Calculated properties

* hexagonal Br1 Sb1 Sn2 (space group P-6m2), on the lattice of Sn2SbCl: r²SCAN electronic DOS in a window of about ±0.2 eV centered on the Fermi energy 0.091 states/eV per atom, Poisson's ratio (Voigt–Reuss–Hill average) 0.353, isotropic aggregate VP 3.316 km/s, isotropic aggregate VS 1.579 km/s, ΘD (elastic) 169.0 K
* NbP (space group I41md), +0.8% biaxial strain in the (001) plane: PBE wavenumber of the lowest-lying optical phonon at the Brillouin zone centre (negative if imaginary) 177.7 1/cm
* arsenic, atomically thin sheet: HSE06@PBE calculated band gap 2.2 eV
* Bi2 Br2 Ge1 Zr1, atomically thin sheet, on the lattice of HfZrBi2Br2: MS2 (remark: doubtful) electronic DOS in a window of about ±0.2 eV centered on the Fermi energy 0.477 states/eV per atom